DFT results

| crystal | system | functional | remark | reaction energy with the products still adsorbed, referenced to the separated reactants [eV] |
|---|---|---|---|---|
| hydroxylated monoclinic HfO2(-111) surface with 2.3 terminal and 2.3 bridging OH groups per nm² | reaction Hf(NMe2)4 → Hf(NMe2)3* + NMe2* (Hf(NMe2)4 = tetrakis(dimethylamido)hafnium) at a full inhibitor layer of (dimethylamino)trimethylsilane (bound by SiMe3(NMe2) + H* → SiC3H9* + C2H7N; 3.1 per nm²), less one molecule per cell,, supercell area of 1.31 nm² | r2SCAN+rVV10 | not checked against measurements; other bonds change too; the reference layer relaxed to a lower form | -0.55 |